Relaxed structures from a DFT study of AlH(CH3)2 adsorbed on Al-terminated Al3Ta(110) precovered with 8.6 CH3 per nm²

They can include metastable forms and reference structures, such as a clean host or a free molecule. Learned potentials proposed many of the starting structures, and made any amorphous part.

A slab (Al67C14H43Ta18), relaxed in rev-vdW-DF2 with the first 48 atoms held:
142
Lattice="10.8783 0 0 -2.7196 12.8247 0 0 0 27.5" pbc="T T F"
Al 1.36 2.138 6
Al 4.079 2.138 6
Al 6.799 2.138 6
Al 9.518 2.138 6
Al -1.36 6.412 6
Al 1.36 6.412 6
Al 4.079 6.412 6
Al 6.799 6.412 6
Al -1.36 10.687 6
Al 1.36 10.687 6
Al 4.079 10.687 6
Al 6.799 10.687 6
Al 0 0 7.36
Ta 2.72 0 7.36
Al 5.439 0 7.36
Ta 8.159 0 7.36
Ta 0 4.275 7.36
Al 2.72 4.275 7.36
Ta 5.439 4.275 7.36
Al 8.159 4.275 7.36
Al 0 8.55 7.36
Ta 2.72 8.55 7.36
Al 5.439 8.55 7.36
Ta 8.159 8.55 7.36
Al 1.36 2.138 8.72
Al 4.079 2.138 8.72
Al 6.799 2.138 8.72
Al 9.518 2.138 8.72
Al -1.36 6.412 8.72
Al 1.36 6.412 8.72
Al 4.079 6.412 8.72
Al 6.799 6.412 8.72
Al -1.36 10.687 8.72
Al 1.36 10.687 8.72
Al 4.079 10.687 8.72
Al 6.799 10.687 8.72
Ta 0 0 10.079
Al 2.72 0 10.079
Ta 5.439 0 10.079
Al 8.159 0 10.079
Al 0 4.275 10.079
Ta 2.72 4.275 10.079
Al 5.439 4.275 10.079
Ta 8.159 4.275 10.079
Ta 0 8.55 10.079
Al 2.72 8.55 10.079
Ta 5.439 8.55 10.079
Al 8.159 8.55 10.079
Al 1.366 2.151 11.399
Al 1.346 6.419 11.441
Al 4.093 6.437 11.444
Al 6.805 6.43 11.389
Al 1.343 10.714 11.393
Al 4.049 10.7 11.443
Al 4.067 2.147 11.451
Al 6.816 2.144 11.45
Al 9.541 2.106 11.46
Al 9.505 6.37 11.459
Al -1.364 10.651 11.464
Al 6.79 10.671 11.453
Ta 5.464 4.296 12.693
Ta 2.686 8.57 12.692
Ta 5.413 12.799 12.682
Ta 0.051 4.243 12.811
Ta 8.103 8.492 12.814
Al 5.463 0.108 12.947
Al 2.776 4.382 12.887
Al -0.055 8.485 12.934
Al 5.363 8.659 12.908
Ta -0.002 12.805 12.851
Al 8.149 12.756 12.946
Al 8.203 4.153 12.978
Al 1.383 2.091 13.994
Al 6.778 6.269 13.988
Al 1.355 10.585 13.991
Al 9.439 1.863 14.236
Al 4.104 2.297 14.242
Al -1.317 6.253 14.234
Al 1.401 6.584 14.214
Al -1.451 10.508 14.247
Al 6.781 2.171 14.262
Al 4.094 6.373 14.261
Al 4.03 10.685 14.264
Al 6.708 10.91 14.264
H 0.292 4.406 15.029
H 7.722 8.667 14.987
H 3.011 0.086 15.101
C 7.007 7.823 15.246
C 1.033 3.591 15.29
C 1.049 12.095 15.299
H 6.063 8.307 15.52
H 1.958 4.106 15.573
H 1.981 12.599 15.582
H 7.468 7.394 16.146
C 9.819 1.542 16.201
C 3.754 2.306 16.238
C 6.912 2.639 16.222
H 0.586 3.148 16.186
C 9.142 5.806 16.161
C 1.199 6.942 16.189
C -1.021 10.011 16.156
H 0.627 11.602 16.184
H -0.084 1.053 16.341
H 8.162 5.321 16.291
C 4.34 6.278 16.259
H -0.024 9.557 16.263
C 3.725 10.491 16.251
C 6.905 11.031 16.264
H 7.848 3.163 16.448
H 0.267 7.473 16.414
H 9.014 0.868 16.521
H 2.767 1.909 16.518
H 6.09 3.326 16.462
H -0.977 5.087 16.504
H 5.306 5.816 16.519
H 2.033 7.608 16.454
H -1.75 9.246 16.465
H 2.739 10.053 16.474
H 7.792 11.616 16.534
H 3.822 3.339 16.613
H 6.027 11.575 16.638
H 3.55 5.655 16.706
H 4.288 7.268 16.738
H 4.48 9.81 16.675
H 4.507 1.712 16.773
H 9.76 2.494 16.75
H 1.244 6.051 16.832
H 9.19 6.665 16.847
H 6.959 10.07 16.792
H 3.803 11.45 16.788
H 6.846 1.764 16.89
H -1.094 10.84 16.875
H 1.684 0.485 18.107
H 0.647 3.725 18.58
H -2.094 11.997 18.695
H 9.784 4.033 18.814
C 0.918 0.221 18.857
Al 10.259 1.458 18.863
C -0.257 3.382 19.113
H 8.789 0.892 19.157
H 1.428 0.265 19.835
H -0.075 3.58 20.184

A slab (Al67C14H43Ta18), relaxed in rev-vdW-DF2 with the first 48 atoms held:
142
Lattice="10.8783 0 0 -2.7196 12.8247 0 0 0 27.5" pbc="T T F"
Al 1.36 2.138 6
Al 4.079 2.138 6
Al 6.799 2.138 6
Al 9.518 2.138 6
Al -1.36 6.412 6
Al 1.36 6.412 6
Al 4.079 6.412 6
Al 6.799 6.412 6
Al -1.36 10.687 6
Al 1.36 10.687 6
Al 4.079 10.687 6
Al 6.799 10.687 6
Al 0 0 7.36
Ta 2.72 0 7.36
Al 5.439 0 7.36
Ta 8.159 0 7.36
Ta 0 4.275 7.36
Al 2.72 4.275 7.36
Ta 5.439 4.275 7.36
Al 8.159 4.275 7.36
Al 0 8.55 7.36
Ta 2.72 8.55 7.36
Al 5.439 8.55 7.36
Ta 8.159 8.55 7.36
Al 1.36 2.138 8.72
Al 4.079 2.138 8.72
Al 6.799 2.138 8.72
Al 9.518 2.138 8.72
Al -1.36 6.412 8.72
Al 1.36 6.412 8.72
Al 4.079 6.412 8.72
Al 6.799 6.412 8.72
Al -1.36 10.687 8.72
Al 1.36 10.687 8.72
Al 4.079 10.687 8.72
Al 6.799 10.687 8.72
Ta 0 0 10.079
Al 2.72 0 10.079
Ta 5.439 0 10.079
Al 8.159 0 10.079
Al 0 4.275 10.079
Ta 2.72 4.275 10.079
Al 5.439 4.275 10.079
Ta 8.159 4.275 10.079
Ta 0 8.55 10.079
Al 2.72 8.55 10.079
Ta 5.439 8.55 10.079
Al 8.159 8.55 10.079
Al 4.067 2.147 11.45
Al 6.817 2.144 11.448
Al 1.366 2.151 11.401
Al 1.346 6.418 11.44
Al 4.094 6.436 11.443
Al 6.806 6.429 11.388
Al 1.343 10.715 11.388
Al 4.051 10.699 11.43
Al 9.543 2.105 11.48
Al 9.506 6.369 11.459
Al -1.365 10.651 11.464
Al 6.79 10.67 11.456
Ta 5.465 4.296 12.692
Ta 2.688 8.572 12.691
Ta 5.408 12.795 12.685
Ta 0.055 4.249 12.809
Ta 8.104 8.492 12.816
Ta -0.005 12.806 12.849
Al 5.458 0.108 12.946
Al 2.777 4.378 12.889
Al -0.056 8.483 12.934
Al 5.366 8.652 12.905
Al 8.146 12.755 12.946
Al 8.208 4.148 12.98
Al 1.373 2.087 13.999
Al 6.782 6.267 13.987
Al 1.345 10.586 13.978
Al 4.098 2.288 14.242
Al -1.315 6.252 14.238
Al 1.403 6.582 14.211
Al -1.453 10.512 14.247
Al 4.029 10.677 14.226
Al 9.431 1.837 14.285
Al 6.776 2.168 14.251
Al 4.096 6.37 14.258
Al 6.705 10.917 14.279
H 0.283 4.405 15.028
H 7.723 8.667 14.992
H 3.003 0.062 15.124
C 7.01 7.82 15.246
C 1.025 3.592 15.287
C 1.067 12.093 15.296
H 6.062 8.3 15.518
H 1.947 4.104 15.58
H 1.992 12.62 15.557
H 7.468 7.391 16.147
C 9.83 1.533 16.23
C 3.754 2.298 16.24
C 6.913 2.652 16.206
H 0.566 3.13 16.168
C 9.155 5.817 16.171
C 1.212 6.961 16.183
C -1.033 10.043 16.163
C 3.73 10.487 16.236
H 0.689 11.585 16.195
H 8.175 5.335 16.309
C 4.347 6.272 16.255
H -0.042 9.581 16.287
C 6.877 11.018 16.284
H -0.088 1.022 16.41
H 7.861 3.151 16.434
H 6.102 3.356 16.439
H 0.287 7.505 16.406
H 2.054 7.621 16.438
H 2.746 10.02 16.398
H 2.771 1.892 16.524
H -0.965 5.098 16.515
H 5.309 5.8 16.51
H -1.774 9.295 16.484
H 9.032 0.861 16.576
H 3.817 3.332 16.613
H 6.012 11.589 16.644
H 7.773 11.579 16.576
H 3.553 5.656 16.704
H 4.307 7.26 16.74
H 4.517 9.852 16.665
H 3.776 11.502 16.668
H 4.513 1.71 16.772
H 1.253 6.077 16.835
H 9.206 6.685 16.846
H 6.895 10.051 16.807
H 6.825 1.779 16.871
H 9.793 2.432 16.862
H -1.092 10.885 16.868
H 1.437 10.977 18.387
H 6.473 0.405 18.714
H 3.003 8.134 18.805
Al 2.984 10.736 18.769
H 5.142 12.165 19.049
H 4.625 8.765 19.184
C 4.067 12.314 19.241
C 3.546 8.936 19.33
H 3.968 12.529 20.319
H 3.35 8.796 20.408

A slab (Al67C14H43Ta18), relaxed in rev-vdW-DF2 with the first 48 atoms held:
142
Lattice="10.8783 0 0 -2.7196 12.8247 0 0 0 27.5" pbc="T T F"
Al 1.36 2.138 6
Al 4.079 2.138 6
Al 6.799 2.138 6
Al 9.518 2.138 6
Al -1.36 6.412 6
Al 1.36 6.412 6
Al 4.079 6.412 6
Al 6.799 6.412 6
Al -1.36 10.687 6
Al 1.36 10.687 6
Al 4.079 10.687 6
Al 6.799 10.687 6
Al 0 0 7.36
Ta 2.72 0 7.36
Al 5.439 0 7.36
Ta 8.159 0 7.36
Ta 0 4.275 7.36
Al 2.72 4.275 7.36
Ta 5.439 4.275 7.36
Al 8.159 4.275 7.36
Al 0 8.55 7.36
Ta 2.72 8.55 7.36
Al 5.439 8.55 7.36
Ta 8.159 8.55 7.36
Al 1.36 2.138 8.72
Al 4.079 2.138 8.72
Al 6.799 2.138 8.72
Al 9.518 2.138 8.72
Al -1.36 6.412 8.72
Al 1.36 6.412 8.72
Al 4.079 6.412 8.72
Al 6.799 6.412 8.72
Al -1.36 10.687 8.72
Al 1.36 10.687 8.72
Al 4.079 10.687 8.72
Al 6.799 10.687 8.72
Ta 0 0 10.079
Al 2.72 0 10.079
Ta 5.439 0 10.079
Al 8.159 0 10.079
Al 0 4.275 10.079
Ta 2.72 4.275 10.079
Al 5.439 4.275 10.079
Ta 8.159 4.275 10.079
Ta 0 8.55 10.079
Al 2.72 8.55 10.079
Ta 5.439 8.55 10.079
Al 8.159 8.55 10.079
Al 1.353 10.698 11.338
Al 1.364 2.139 11.446
Al 4.096 2.136 11.447
Al 6.818 2.137 11.444
Al 1.348 6.403 11.41
Al 4.071 6.407 11.436
Al 6.817 6.397 11.432
Al -1.385 10.695 11.444
Al 9.537 2.157 11.461
Al -1.359 6.414 11.464
Al 4.096 10.678 11.47
Al 6.795 10.669 11.562
Ta 8.184 0.002 12.719
Ta 5.463 4.258 12.683
Ta 2.75 0.024 12.788
Al 2.76 4.21 12.843
Ta 0.024 4.296 12.787
Ta 2.684 8.544 12.841
Ta 8.139 8.514 12.75
Al -0.061 8.587 12.85
Al 5.478 0.044 12.909
Al 5.399 8.44 12.942
Al 8.178 4.26 12.969
Al -2.71 12.79 12.962
Al 1.442 10.71 13.894
Al 1.397 6.533 13.991
Al -1.329 10.706 14.148
Al 1.36 2.008 14.202
Al 6.817 2.033 14.236
Al 9.508 2.177 14.237
Al 4.099 2.287 14.25
Al 6.799 6.236 14.2
Al 4.155 10.79 14.247
Al 4.139 6.258 14.259
Al 9.467 6.588 14.253
H 7.728 8.62 14.777
Al 6.688 11.448 14.91
H 0.31 4.201 14.957
C 1.057 5.007 15.231
C 1.991 8.298 15.241
C 7.018 9.418 15.204
H 6.082 8.867 15.379
H 1.976 4.482 15.493
H 1.586 11.121 15.494
Al 0.395 12.468 15.49
H 1.222 9.012 15.559
H 2.941 8.576 15.695
H 1.717 7.398 15.828
H 5.639 0.588 16.133
C 6.487 1.288 16.082
C 9.053 2.888 16.088
H 0.609 5.424 16.14
C -1.067 10.316 16.141
C 1.092 1.936 16.2
C 4.048 2.957 16.15
H 8.054 3.334 16.163
H 4.944 3.587 16.22
C 6.967 5.834 16.169
C -1.091 6.895 16.23
H -1.395 9.271 16.16
H 7.495 9.495 16.196
H 7.391 0.694 16.263
H 9.769 3.691 16.314
C 3.94 6.333 16.273
C 4.123 10.577 16.277
H 3.181 3.586 16.375
H 6.264 5.015 16.36
H 7.956 5.463 16.44
H 0.323 1.2 16.458
H -0.187 7.471 16.469
H 0.798 2.891 16.648
H 4.359 7.283 16.647
H 8.927 7.475 16.595
H -0.058 10.283 16.571
H 3.089 10.388 16.595
H 2.016 1.638 16.705
H 4.509 5.522 16.73
H 2.92 6.249 16.666
H 4.741 9.755 16.667
H -1.07 5.974 16.831
H 6.715 6.677 16.829
H -1.705 10.875 16.833
H 4.435 11.499 16.782
C 6.937 12.084 16.798
H 6.38 2.024 16.889
H 9.136 2.125 16.873
H 4.118 2.201 16.936
H 9.028 0.11 17.091
H 7.968 12.353 17.059
H 6.657 11.24 17.451
C 0.566 12.577 17.474
H 3.831 0.628 17.846
H 1.105 11.682 17.821
H -0.43 12.576 17.943

A slab (Al67C14H43Ta18), relaxed in rev-vdW-DF2 with the first 48 atoms held:
142
Lattice="10.8783 0 0 -2.7196 12.8247 0 0 0 27.5" pbc="T T F"
Al 1.36 2.138 6
Al 4.079 2.138 6
Al 6.799 2.138 6
Al 9.518 2.138 6
Al -1.36 6.412 6
Al 1.36 6.412 6
Al 4.079 6.412 6
Al 6.799 6.412 6
Al -1.36 10.687 6
Al 1.36 10.687 6
Al 4.079 10.687 6
Al 6.799 10.687 6
Al 0 0 7.36
Ta 2.72 0 7.36
Al 5.439 0 7.36
Ta 8.159 0 7.36
Ta 0 4.275 7.36
Al 2.72 4.275 7.36
Ta 5.439 4.275 7.36
Al 8.159 4.275 7.36
Al 0 8.55 7.36
Ta 2.72 8.55 7.36
Al 5.439 8.55 7.36
Ta 8.159 8.55 7.36
Al 1.36 2.138 8.72
Al 4.079 2.138 8.72
Al 6.799 2.138 8.72
Al 9.518 2.138 8.72
Al -1.36 6.412 8.72
Al 1.36 6.412 8.72
Al 4.079 6.412 8.72
Al 6.799 6.412 8.72
Al -1.36 10.687 8.72
Al 1.36 10.687 8.72
Al 4.079 10.687 8.72
Al 6.799 10.687 8.72
Ta 0 0 10.079
Al 2.72 0 10.079
Ta 5.439 0 10.079
Al 8.159 0 10.079
Al 0 4.275 10.079
Ta 2.72 4.275 10.079
Al 5.439 4.275 10.079
Ta 8.159 4.275 10.079
Ta 0 8.55 10.079
Al 2.72 8.55 10.079
Ta 5.439 8.55 10.079
Al 8.159 8.55 10.079
Al 1.358 10.704 11.337
Al 1.372 2.144 11.442
Al 1.34 6.402 11.412
Al 4.064 6.394 11.436
Al 6.797 6.402 11.442
Al -1.367 10.706 11.428
Al 6.78 10.682 11.442
Al 4.098 2.127 11.453
Al 6.814 2.116 11.45
Al 9.534 2.152 11.452
Al -1.362 6.426 11.461
Al 4.077 10.674 11.463
Ta 5.459 4.242 12.66
Ta 2.751 0.019 12.795
Al 2.756 4.22 12.846
Ta 0.021 4.294 12.788
Ta 2.659 8.53 12.832
Ta 8.095 8.566 12.818
Ta 5.467 12.815 12.828
Al 0.04 0.072 12.856
Al 8.172 4.279 12.93
Al 5.361 8.379 12.945
Al -0.087 8.586 12.879
Al 5.475 0.04 12.971
Al 1.372 10.662 13.889
Al 1.39 6.516 13.992
Al 6.783 10.677 14.052
Al 1.362 1.989 14.246
Al 6.788 2.129 14.247
Al 4.086 2.321 14.25
Al 9.528 2.337 14.22
Al 6.776 6.163 14.205
Al -1.304 10.729 14.18
Al 4.144 6.216 14.264
Al 9.458 6.574 14.254
Al 4.006 10.633 14.252
H 0.294 4.188 14.984
H 8.554 0.258 15.13
C 1.012 5.016 15.257
C 1.996 8.239 15.257
H 7.689 8.297 15.273
C 6.92 9.087 15.343
C 6.547 12.245 15.32
H 1.94 4.518 15.541
H 5.96 8.598 15.544
H 1.482 10.993 15.51
Al 0.475 12.491 15.491
H 1.233 8.961 15.577
H 7.51 12.697 15.574
H 2.949 8.513 15.706
H 1.727 7.335 15.841
C 6.505 1.456 16.14
C 9.148 2.828 16.148
H 0.543 5.449 16.147
H 5.66 0.756 16.189
C 3.971 2.982 16.155
H 4.843 3.643 16.225
C 7.041 5.729 16.159
C -1.11 6.998 16.217
H 7.212 9.69 16.217
C -1.317 10.585 16.223
H 6.125 11.737 16.198
C 1.131 1.836 16.254
H 8.163 3.286 16.284
H 6.363 4.879 16.316
C 3.994 6.33 16.284
C 4.04 10.639 16.28
H 3.085 3.587 16.372
H 9.888 3.591 16.429
H 8.044 5.376 16.405
H -0.229 7.63 16.387
H -1.701 9.574 16.407
H 7.393 0.902 16.468
H 0.384 1.085 16.544
H 4.356 7.308 16.642
H 8.899 7.558 16.586
H 2.076 1.555 16.728
H 0.839 2.781 16.728
H 4.623 5.564 16.741
H 2.987 6.184 16.696
H 4.867 10.07 16.729
H 3.106 10.217 16.676
H -1.98 11.296 16.74
H 4.093 11.671 16.651
H -0.354 10.585 16.752
H 9.234 1.997 16.859
H 6.331 2.252 16.875
H -1.03 6.118 16.872
H 6.771 6.53 16.861
H 4.055 2.239 16.952
C 0.787 12.59 17.465
H 4.156 0.583 17.8
H 1.266 11.648 17.778
H -0.172 12.676 17.998

A slab (Al67C14H43Ta18), relaxed in rev-vdW-DF2 with the first 48 atoms held:
142
Lattice="10.8783 0 0 -2.7196 12.8247 0 0 0 27.5" pbc="T T F"
Al 1.36 2.138 6
Al 4.079 2.138 6
Al 6.799 2.138 6
Al 9.518 2.138 6
Al -1.36 6.412 6
Al 1.36 6.412 6
Al 4.079 6.412 6
Al 6.799 6.412 6
Al -1.36 10.687 6
Al 1.36 10.687 6
Al 4.079 10.687 6
Al 6.799 10.687 6
Al 0 0 7.36
Ta 2.72 0 7.36
Al 5.439 0 7.36
Ta 8.159 0 7.36
Ta 0 4.275 7.36
Al 2.72 4.275 7.36
Ta 5.439 4.275 7.36
Al 8.159 4.275 7.36
Al 0 8.55 7.36
Ta 2.72 8.55 7.36
Al 5.439 8.55 7.36
Ta 8.159 8.55 7.36
Al 1.36 2.138 8.72
Al 4.079 2.138 8.72
Al 6.799 2.138 8.72
Al 9.518 2.138 8.72
Al -1.36 6.412 8.72
Al 1.36 6.412 8.72
Al 4.079 6.412 8.72
Al 6.799 6.412 8.72
Al -1.36 10.687 8.72
Al 1.36 10.687 8.72
Al 4.079 10.687 8.72
Al 6.799 10.687 8.72
Ta 0 0 10.079
Al 2.72 0 10.079
Ta 5.439 0 10.079
Al 8.159 0 10.079
Al 0 4.275 10.079
Ta 2.72 4.275 10.079
Al 5.439 4.275 10.079
Ta 8.159 4.275 10.079
Ta 0 8.55 10.079
Al 2.72 8.55 10.079
Ta 5.439 8.55 10.079
Al 8.159 8.55 10.079
Al 4.067 2.147 11.45
Al 6.816 2.144 11.45
Al 1.366 2.151 11.4
Al 1.346 6.418 11.441
Al 4.092 6.436 11.431
Al 6.805 6.429 11.387
Al 1.343 10.714 11.392
Al 4.049 10.7 11.443
Al 9.544 2.105 11.477
Al 9.506 6.369 11.459
Al -1.364 10.651 11.465
Al 6.79 10.672 11.456
Ta 5.462 4.3 12.695
Ta 2.689 8.566 12.69
Ta 5.411 12.799 12.684
Ta 0.054 4.248 12.807
Ta 8.105 8.49 12.816
Ta -0.003 12.805 12.849
Al 5.461 0.106 12.947
Al 2.775 4.378 12.889
Al -0.054 8.486 12.933
Al 5.366 8.663 12.906
Al 8.148 12.756 12.947
Al 8.206 4.144 12.978
Al 1.375 2.088 13.997
Al 6.783 6.269 13.984
Al 1.356 10.584 13.988
Al 4.099 2.292 14.238
Al -1.316 6.25 14.234
Al 4.094 6.384 14.225
Al 1.401 6.585 14.213
Al 9.433 1.845 14.278
Al 6.776 2.169 14.261
Al -1.452 10.506 14.251
Al 4.031 10.685 14.263
Al 6.707 10.918 14.277
H 0.283 4.409 15.023
H 7.728 8.668 14.976
H 3.009 0.081 15.104
C 7.012 7.823 15.239
C 1.024 3.594 15.283
C 1.051 12.094 15.297
H 6.072 8.315 15.514
H 1.947 4.106 15.574
H 1.982 12.6 15.578
H 7.475 7.404 16.141
C 9.834 1.535 16.223
C 3.741 2.304 16.232
C 6.897 2.627 16.225
H 0.565 3.136 16.167
C 9.124 5.787 16.154
C 4.311 6.32 16.247
C 1.178 6.943 16.186
C -1.029 10.021 16.166
C 3.715 10.48 16.247
H 0.636 11.594 16.181
H 8.141 5.303 16.27
H -0.032 9.57 16.284
C 6.893 11.015 16.28
H -0.08 1.031 16.401
H 0.234 7.457 16.404
H 2.756 1.901 16.515
H 7.849 3.112 16.471
H 6.093 3.338 16.46
H -1.003 5.056 16.493
H 5.281 5.868 16.499
H 1.99 7.627 16.471
H -1.76 9.259 16.48
H 2.735 10.03 16.468
H 9.041 0.854 16.562
H 3.802 3.337 16.608
H 4.237 7.358 16.614
H 6.008 11.551 16.645
H 7.773 11.605 16.565
H 3.494 5.709 16.657
H 4.474 9.811 16.684
H 4.497 1.718 16.77
H 1.229 6.055 16.833
H 6.945 10.048 16.796
H 3.776 11.441 16.783
H 6.79 1.745 16.875
H 9.79 2.431 16.858
H 9.166 6.637 16.851
H -1.109 10.857 16.877
H 6.602 8.095 18.376
H 7.045 6.373 18.545
Al 4.474 6.674 18.879
C 6.385 7.167 18.931
H 3.392 7.86 18.926
H 4.608 4.079 18.98
H 2.905 4.598 19.006
C 3.918 4.848 19.362
H 6.695 7.351 19.974
H 3.899 4.737 20.46
